Relaxed structures from a DFT study of an O vacancy near the interface of HfO2 on In-terminated InP(001)

They can include metastable forms and reference structures, such as a clean host or a free molecule. Learned potentials proposed many of the starting structures, and made any amorphous part.

A periodic cell (H2Hf40In48O91P40), relaxed in r2SCAN:
221
Lattice="11.8136 0 0 0 11.8136 0 -0.8021 0.7051 27.9106" pbc="T T T"
O 1.403 1.484 0.199
In 9.057 5.623 0.159
In 11.582 8.948 0.342
In 5.186 9.354 0.273
In 11.535 3.198 0.477
H 9.818 10.512 0.582
In 8.816 0.213 0.661
In 2.724 0.152 1.208
P 7.114 4.517 1.501
P 1.32 4.844 1.59
P 10.001 7.479 1.652
P 4.003 7.597 1.65
P 6.95 10.571 1.698
P 4.338 1.922 1.872
P 10.097 1.834 2.083
P 1.047 10.376 2.062
In 5.643 6.091 2.993
In 8.465 9.026 3.088
In 2.644 3.365 3.192
In 11.554 6.076 3.177
In 5.646 0.225 3.314
In 8.443 3.253 3.322
In 11.483 0.216 3.447
In 2.651 8.926 3.382
P 7.043 7.54 4.609
P 1.261 1.752 4.702
P 4.192 4.735 4.667
P 10.019 4.687 4.718
P 4.118 10.538 4.734
P 9.93 10.459 4.691
P 7.084 1.689 4.798
P 1.122 7.508 4.79
In 2.647 0.221 6.21
In 8.552 0.157 6.22
In 5.57 3.197 6.184
In 11.495 3.157 6.163
In 2.677 6.096 6.219
In 8.524 6.134 6.181
In 5.609 9.022 6.158
In 11.459 9.052 6.189
P 1.151 4.632 7.647
P 10.052 1.639 7.658
P 4.114 1.714 7.663
P 7.06 4.639 7.677
P 4.122 7.597 7.687
P 10.008 7.576 7.667
P 1.137 10.545 7.651
P 7.082 10.477 7.667
In 8.557 3.124 9.113
In 2.606 3.17 9.126
In 11.502 6.115 9.14
In 2.602 9.062 9.146
In 5.592 11.998 9.069
In 5.574 6.1 9.175
In 8.563 9.02 9.175
In 11.485 11.976 9.195
P 7.082 1.604 10.565
P 1.148 1.707 10.61
P 10.033 4.608 10.577
P 4.002 4.68 10.636
P 7.093 7.54 10.635
P 4.112 10.562 10.56
P 1.123 7.602 10.654
P 10.086 10.41 10.683
In 5.52 3.102 11.912
In 5.591 9.071 12.007
In 8.525 11.867 12.041
In 2.617 12.02 12.024
In -0.252 3.248 12.105
In 8.587 6.043 12.109
In 2.526 6.153 12.213
In -0.323 8.934 12.33
P 10.023 1.635 13.349
P 6.956 4.547 13.383
P 4.105 1.683 13.52
P 4.126 7.703 13.546
P 7.042 10.442 13.573
P 1.307 10.547 13.598
P 9.993 7.365 13.746
P 0.977 4.77 13.753
In 8.325 2.898 14.683
In 2.872 3.483 14.769
In 5.659 6.149 14.826
In 11.303 11.872 14.762
In 5.632 12.059 14.93
In 8.418 8.882 15.089
In 3.031 9.371 15.124
O 10.105 10.239 15.287
O 7.212 1.396 15.691
O 9.497 4.215 15.723
O 4.037 5.088 15.651
In 11.131 5.988 15.683
O 7.118 7.209 15.926
O 4.559 10.574 16.081
H 2.185 8.85 16.527
O -0.382 8.017 16.712
O 2.596 3.064 16.789
O -0.319 11.873 16.831
O 1.1 5.728 17.101
Hf 10.708 9.889 17.171
O 8.659 9.121 17.295
O 5.083 1.139 17.434
O 7.011 3.578 17.442
Hf 3.152 5.125 17.496
O 10.405 5.61 17.596
Hf 7.129 1.583 17.743
Hf 9.012 4.118 17.679
O 9.129 1.951 17.791
O 3.099 7.112 17.909
O 0.054 2.893 17.984
Hf 7.216 7.339 17.952
Hf 4.943 10.851 18.044
Hf 1.058 7.624 18.136
Hf 3.466 2.027 18.226
O 6.924 11.352 18.201
O 5.832 8.821 18.26
O 0.666 9.634 18.3
Hf 10.989 1.234 18.441
O 4.508 3.853 18.385
O 3.022 11.805 18.434
O 5.518 6.315 18.614
O 7.843 5.507 18.673
Hf -0.005 4.71 18.829
O 9.961 11.016 18.794
O 2.032 4.637 19.151
Hf 8.182 10.05 19.214
Hf 6.207 4.449 19.311
O 9.925 3.981 19.482
Hf 4.259 7.7 19.504
O 8.373 7.922 19.517
O 4.031 9.813 19.587
O 6.647 2.391 19.684
O 0.002 6.864 19.726
Hf 1.89 10.513 19.659
O 0.529 11.993 19.663
O 2.184 8.28 19.94
O 3.179 2.483 20.159
O 10.424 1.551 20.533
O 3.828 5.771 20.625
O 5.077 12.106 20.639
O 6.728 9.709 20.713
O 8.168 11.78 20.711
O 0.229 4.21 20.847
O 9.588 9.577 20.86
Hf 2.247 4.31 21.127
Hf 10.796 11.389 21.077
Hf 9.472 7.254 21.166
O 0.526 9.902 21.287
Hf 6.833 1.327 21.391
Hf 10.181 3.387 21.379
O 6.349 4.933 21.418
O 4.811 8.018 21.49
Hf 4.934 10.206 21.499
O 2.849 11.09 21.507
Hf 0.998 7.768 21.562
Hf 3.417 1.266 21.733
O 9.184 5.288 21.735
O 8.191 2.773 22.059
O 1.923 2.637 22.239
Hf 8.113 10.114 22.184
Hf 4.889 6.104 22.314
O 11.019 7.621 22.348
O 1.716 5.983 22.386
O 5.032 2.087 22.533
O 8.169 7.978 22.479
O 0.313 12.193 22.53
O 6.518 11.391 22.732
O 9.664 11.274 22.828
O 2.112 8.687 23.033
Hf 7.755 4.582 23.139
O 3.828 4.499 23.175
Hf 1.536 10.664 23.168
O 11.106 3.433 23.31
O 4.47 10.148 23.477
O 2.662 0.752 23.699
Hf 0.671 1.998 23.748
O 6.434 6.067 23.829
O 3.94 6.821 24.133
O 8.011 9.835 24.239
O -0.193 9.928 24.212
O 8.977 5.967 24.261
Hf 4.594 2.971 24.397
O 6.506 3.238 24.355
Hf 2.102 5.71 24.383
O 8.865 3.463 24.63
O 1.799 3.678 24.638
Hf 7.965 7.741 24.562
O 10.719 0.958 24.738
O 0.03 6.091 24.701
Hf 6.141 10.813 24.683
O 5.963 8.524 24.801
Hf 3.6 8.811 24.839
Hf 9.831 10.838 24.784
O 5.131 0.852 24.971
Hf 10.365 4.699 25.056
Hf -0.134 8.12 25.137
O 2.28 10.382 25.097
O 7.862 11.97 25.334
O 1.898 7.609 25.389
O 9.712 8.512 25.427
Hf 7.758 2.109 25.629
O 1.27 1.32 25.735
Hf 5.395 6.524 25.69
Hf 3.274 12.091 25.716
O 4.951 4.597 25.991
O 4.653 10.394 26.108
O -0.335 3.427 26.25
O 3.587 2.406 26.285
O 7.251 6.901 26.374
Hf -0.657 1.196 26.636
Hf 1.74 3.297 26.611
O 2.186 5.242 26.644
O 4.124 7.737 26.664
O 10.688 11.057 26.701
O 9.312 1.912 26.983
O 9.673 5.181 27.04
O 0.157 8.31 27.132
O 6.686 2.257 27.311
In 1.978 7.136 27.589
O 3.023 11.644 27.7
In 5.068 3.464 27.814

A periodic cell (H4Hf80In96O181P80, charge +2), relaxed in HSE06:
441
Lattice="11.8136 11.8136 0 -11.8136 11.8136 0 -0.8021 0.7051 27.9106" pbc="T T T"
O 1.346 1.634 0.189
In -2.64 5.607 0.153
In 5.264 9.185 0.191
O 1.337 13.417 0.228
In -2.672 17.437 0.225
In -6.545 9.342 0.285
In -0.099 20.663 0.264
In -0.242 8.972 0.354
In -0.403 3.034 0.601
H -1.984 10.517 0.603
In -2.971 12.035 0.645
In 8.604 11.936 0.682
In -0.21 14.984 0.804
In 2.763 11.939 1.122
In -9.085 11.983 1.152
P -4.642 16.33 1.538
P 7.198 16.324 1.504
P 1.192 4.758 1.644
P 4.037 19.395 1.624
P -1.789 7.477 1.669
P 3.986 7.536 1.653
P -4.827 10.582 1.719
P 1.386 16.68 1.699
P -1.742 19.33 1.667
P 6.866 10.449 1.8
P -7.497 13.758 1.843
P 4.338 13.712 1.858
P 1.078 10.397 2.035
P 1.064 22.195 2.002
P 9.965 13.47 2.134
P -1.747 13.579 2.181
In 5.627 6.053 3.011
In 5.665 17.891 2.982
In -3.342 9.021 3.102
In 8.477 8.977 3.139
In 2.619 3.333 3.209
In -0.294 6.07 3.233
In 2.687 15.142 3.248
In -0.23 17.92 3.232
In -6.182 12.044 3.292
In 5.591 11.994 3.347
In 2.674 20.745 3.338
In 2.65 8.904 3.362
In 8.424 15.011 3.362
In -3.371 15.06 3.385
In -0.298 11.982 3.489
In 11.477 11.951 3.462
P -4.766 7.526 4.606
P 7.039 7.492 4.63
P 1.233 1.707 4.7
P -1.817 4.646 4.738
P 4.173 4.695 4.674
P -1.869 10.427 4.71
P 9.941 10.406 4.735
P -7.694 10.532 4.72
P 1.273 13.541 4.731
P -1.774 16.504 4.739
P 4.233 16.537 4.681
P 1.119 7.506 4.796
P 4.081 10.5 4.767
P -4.754 13.481 4.811
P 7.042 13.463 4.822
P 1.168 19.355 4.806
In -6.209 9.008 6.148
In -0.328 3.12 6.169
In -3.311 6.108 6.185
In 2.67 6.079 6.211
In -0.363 9.022 6.213
In 5.61 8.996 6.161
In 8.55 11.947 6.221
In -9.174 12.007 6.206
In -3.262 11.951 6.212
In 2.641 12.014 6.241
In -6.27 14.976 6.198
In -0.303 14.961 6.172
In 5.565 14.991 6.216
In -3.284 17.927 6.206
In 2.703 17.906 6.216
In -0.332 20.841 6.233
P 1.148 4.603 7.636
P -1.758 13.434 7.644
P 1.174 16.44 7.643
P -1.828 7.547 7.675
P 4.121 7.567 7.68
P -4.733 10.455 7.657
P 1.12 10.528 7.658
P 7.085 10.456 7.669
P 10.046 13.424 7.67
P -7.727 13.497 7.68
P 4.104 13.516 7.69
P -4.748 16.406 7.664
P 7.05 16.44 7.7
P -1.799 19.373 7.696
P 4.134 19.4 7.701
P 1.146 22.348 7.683
In 2.58 3.149 9.141
In -0.322 6.078 9.112
In 2.599 9.046 9.114
In -6.219 11.973 9.057
In 5.607 11.988 9.061
In -3.254 14.902 9.101
In 8.545 14.913 9.106
In 2.601 14.982 9.148
In -6.229 17.871 9.135
In -0.304 17.893 9.141
In -3.274 8.996 9.179
In -0.33 11.97 9.186
In 5.569 17.901 9.2
In -3.238 20.841 9.19
In 2.609 20.855 9.162
In -0.319 23.782 9.214
P 4.105 10.552 10.517
P -1.783 4.574 10.566
P 4.032 4.64 10.613
P 1.112 7.578 10.6
P -7.692 10.552 10.564
P -4.729 13.391 10.554
P 7.078 13.415 10.579
P 1.129 13.516 10.619
P -1.765 16.368 10.567
P -4.693 19.289 10.588
P 1.116 1.714 10.665
P -4.728 7.521 10.676
P -1.752 10.416 10.663
P 4.003 16.481 10.675
P 1.121 19.384 10.654
P -1.738 22.256 10.725
In 5.594 9.018 11.876
In -6.27 14.887 11.913
In 5.522 14.899 11.94
In -6.237 9.069 12.029
In -3.281 11.879 12.044
In -9.154 12.045 12.017
In 2.643 12.031 11.986
In -3.216 5.988 12.094
In 2.554 6.146 12.111
In 8.558 11.954 12.09
In -0.278 15.022 12.141
In -3.216 17.793 12.079
In -0.324 3.235 12.155
In -0.341 8.919 12.239
In 2.498 17.939 12.236
In -0.337 20.716 12.302
P 4.129 7.695 13.434
P 7.065 10.347 13.434
P -1.838 13.447 13.447
P -4.811 16.302 13.395
P 6.987 16.324 13.443
P -10.529 10.55 13.507
P 1.281 10.532 13.485
P -7.652 13.477 13.549
P -7.729 7.71 13.553
P -4.745 10.431 13.581
P 4.133 13.437 13.555
P 9.905 13.591 13.587
P 1.039 4.778 13.689
P -1.812 7.347 13.71
P -1.808 19.103 13.724
P 0.951 16.547 13.784
In -0.512 11.787 14.72
In -8.88 15.322 14.731
In -6.163 17.959 14.697
In -0.507 23.674 14.683
In 5.616 11.802 14.84
In -3.54 14.672 14.84
In 2.833 15.223 14.777
In 5.608 17.942 14.795
In 7.891 14.493 14.913
In 2.899 9.264 15.003
In -6.044 12.087 14.981
In -3.402 20.649 14.973
In -3.426 8.815 15.064
In -8.856 9.418 15.076
O -1.651 21.974 15.148
O -1.637 10.088 15.254
In -0.424 6.114 15.549
O 4.057 5.141 15.596
O 3.988 16.876 15.616
O 7.161 12.775 15.781
In -0.79 17.775 15.771
O -4.741 7.138 15.927
O -4.682 13.31 15.942
O -2.363 16.081 15.875
O -4.752 18.979 15.854
O 4.363 10.503 16.026
O -7.354 10.691 15.997
H 1.904 8.508 16.183
H 2.215 20.788 16.557
O -9.222 15.029 16.749
O -0.377 19.717 16.709
O -0.197 23.594 16.736
O -0.274 11.789 16.778
O 2.554 14.875 16.832
O 7.307 15.125 16.82
O -1.43 4.778 16.85
O -0.551 7.81 16.901
Hf -1.094 21.635 17.02
O 1.039 5.702 17.12
Hf -1.117 9.801 17.132
O 0.966 17.432 17.145
O -3.193 20.788 17.133
O -3.244 9.009 17.234
Hf 3.279 5.187 17.467
Hf 3.144 16.924 17.455
O 5.108 12.925 17.658
O -6.841 12.993 17.739
O -4.835 15.415 17.726
Hf -2.938 4.046 17.827
O 6.812 11.112 17.789
O -5.044 11.245 17.828
O 9.218 13.793 17.849
Hf -2.897 15.857 17.777
Hf -4.631 19.176 17.837
O 3.029 7.193 17.895
Hf -4.641 7.345 17.941
Hf 4.827 10.832 17.939
Hf -7.04 10.911 17.942
Hf 7.19 13.168 17.922
O -2.758 13.809 17.921
O -0.113 14.613 17.938
O -1.549 17.521 17.885
O 2.966 18.921 17.886
O 0.461 2.53 18.186
Hf -4.777 13.327 18.178
Hf -8.585 13.858 18.247
Hf 0.952 19.343 18.235
Hf 0.977 7.513 18.283
O 5.818 8.737 18.297
O -6.011 8.805 18.307
O 0.706 9.535 18.251
O 9.767 11.062 18.305
Hf 3.453 13.827 18.268
O 4.484 15.668 18.335
O -6.396 18.06 18.323
O 0.583 21.333 18.334
Hf -0.84 1.016 18.38
O -2.07 11.051 18.421
O -8.96 11.786 18.422
O 2.942 11.801 18.422
Hf -0.94 12.872 18.383
O -7.436 15.638 18.433
O 5.389 18.164 18.483
Hf 0.135 4.383 18.623
O -4.186 5.391 18.657
Hf 0.066 16.332 18.786
O -3.978 17.408 18.908
Hf -3.782 10.142 19.047
Hf 8.136 10.108 19.035
O 2.035 4.919 19.173
O 2.053 16.583 19.201
O -1.759 4.065 19.417
Hf -7.601 7.742 19.439
Hf 4.275 7.671 19.444
O -3.314 19.766 19.389
O -3.419 7.892 19.507
O 3.998 9.793 19.536
Hf -5.829 16.361 19.467
O -7.851 9.822 19.552
O 0.429 11.871 19.602
O 6.623 14.539 19.553
O -1.904 15.955 19.599
Hf 5.886 16.466 19.585
Hf -9.979 10.42 19.697
Hf 1.88 10.455 19.66
O -11.415 11.82 19.656
O -0.275 6.953 19.827
O 7.727 12.245 19.804
O -5.484 14.406 19.89
O -0.224 18.63 19.862
O 2.156 8.187 20.009
O -4.115 12.232 19.962
Hf -2.299 18.108 19.995
O 2.116 20.013 19.973
O -8.787 14.301 20.171
O 3.141 14.304 20.177
O -1.41 1.502 20.533
O 4.15 5.668 20.54
O -1.428 13.282 20.516
O 6.81 9.811 20.632
O 5.028 12.179 20.643
O 4.117 17.346 20.6
O -2.316 21.959 20.632
O 0.324 4.095 20.696
O -5.06 9.824 20.686
O -2.299 9.962 20.671
O -6.823 12.136 20.761
O 0.291 15.862 20.782
Hf -2.177 7.122 21.023
Hf 2.293 4.349 21.134
Hf -0.863 11.447 21.238
Hf 6.802 13.271 21.233
Hf 2.278 16.103 21.174
O 0.594 9.912 21.332
Hf -0.869 23.309 21.298
Hf -1.54 3.369 21.357
O -7.016 7.989 21.399
O 4.832 8.054 21.421
Hf 5 10.254 21.435
O 0.541 21.712 21.403
Hf -6.896 10.242 21.468
O -8.996 11.107 21.516
O 2.877 11.088 21.505
Hf -5.062 13.23 21.451
Hf -1.599 15.09 21.474
O -5.324 16.848 21.506
O 6.455 16.814 21.549
O -2.517 5.255 21.676
Hf 1.003 7.781 21.669
O -2.521 17.027 21.726
Hf -8.444 13.106 21.783
Hf 3.438 13.1 21.794
Hf 1.005 19.622 21.766
O 8.238 14.608 21.984
Hf 8.206 9.923 22.139
Hf -3.646 9.998 22.144
O -3.579 14.562 22.1
O 1.982 14.476 22.314
O -9.825 14.565 22.339
O 1.809 5.99 22.375
O -0.815 7.695 22.357
O -3.505 7.974 22.41
O 1.848 17.791 22.388
Hf -6.779 18.001 22.367
Hf 4.961 17.956 22.401
O 5.07 13.995 22.488
O -3.59 19.825 22.532
O 6.703 11.45 22.566
O 0.415 12.237 22.603
O -11.368 12.307 22.637
O -6.831 13.977 22.555
O -5.107 11.445 22.674
O -2.196 11.303 22.807
O 9.661 11.232 22.864
O -0.444 19.525 22.988
O 2.294 20.584 23.024
O -7.865 16.438 23.149
O -0.595 3.478 23.185
Hf -3.96 4.576 23.157
O 2.049 8.651 23.175
Hf 1.638 10.692 23.232
O -0.641 15.162 23.236
Hf -3.951 16.443 23.194
O 3.934 16.352 23.212
Hf -10.197 10.711 23.286
O 4.604 10.17 23.417
O -7.194 10.175 23.453
O 2.714 12.554 23.739
O -9.061 12.602 23.762
Hf 0.756 2.14 23.887
O -5.283 6.094 23.856
Hf 0.735 13.874 23.897
O -5.286 17.902 23.885
O -2.725 5.962 24.214
O 4.029 6.883 24.189
O -3.75 9.812 24.22
O -0.104 10.01 24.221
O 4.029 18.636 24.179
O 8.029 9.899 24.279
O -2.73 17.769 24.327
O -0.065 21.861 24.329
Hf 4.702 14.837 24.447
Hf -7.226 14.882 24.413
O -5.275 15.119 24.368
O 6.639 15.089 24.395
Hf 2.258 5.754 24.46
Hf -3.736 7.728 24.516
Hf 2.195 17.489 24.454
Hf -3.758 19.6 24.502
O -2.781 3.49 24.565
Hf 6.246 10.969 24.578
O -1.006 0.953 24.75
O 2.206 3.669 24.686
O 0.171 6.142 24.69
Hf -5.569 10.86 24.657
O -0.979 12.718 24.748
O -2.878 15.265 24.671
O 2.061 15.422 24.686
O -5.777 8.493 24.796
O 6.036 8.486 24.774
Hf -8.101 8.823 24.837
Hf -1.939 10.831 24.784
Hf -1.944 22.639 24.829
Hf 3.774 8.852 24.903
O 5.177 12.75 24.886
O 0.158 17.725 24.873
Hf -0.114 19.879 24.947
O -6.543 12.708 24.972
Hf -1.325 4.746 25.082
Hf 0.044 8.192 25.126
O -9.364 10.403 25.137
O 2.423 10.385 25.126
O -1.966 8.519 25.319
O -3.857 11.969 25.326
O 7.958 12.111 25.255
Hf -1.428 16.513 25.264
O 1.955 19.433 25.321
O -2.019 20.432 25.402
O 2.05 7.619 25.555
Hf -4.056 13.928 25.608
Hf -6.306 6.567 25.729
Hf 7.959 14.017 25.673
O -0.045 3.296 25.802
Hf -8.392 12.117 25.772
Hf 3.378 12.114 25.767
Hf -6.271 18.416 25.759
O -10.382 13.078 25.871
O 1.414 13.05 25.903
O -0.146 15.037 25.915
O 5.038 16.436 26.006
O -6.872 16.495 26.016
O -7.003 10.426 26.124
O 4.835 10.491 26.06
O -4.417 6.905 26.365
O -8.091 14.221 26.367
O 3.705 14.227 26.376
O -4.418 18.699 26.414
Hf -0.565 1.198 26.619
Hf -0.636 13.025 26.649
O 2.143 5.254 26.701
O -7.618 7.768 26.659
O 4.373 7.927 26.731
O -1.144 11.055 26.708
Hf -9.954 15.1 26.664
Hf 1.825 15.086 26.661
O 2.25 17.046 26.687
O -1.147 22.914 26.783
O -1.988 5.113 27.039
O -2.47 13.733 26.975
O 9.536 13.98 27.006
O 0.139 8.326 27.143
O 0.208 20.024 27.104
O -2.011 16.878 27.211
O -5.073 14.089 27.322
O 6.771 14.08 27.308
In 1.999 18.976 27.539
In 1.785 7.06 27.743
O -8.685 11.641 27.745
O 3.142 11.561 27.729
In -6.664 15.323 27.823
In 5.153 15.295 27.839
H 8.627 11.282 27.902
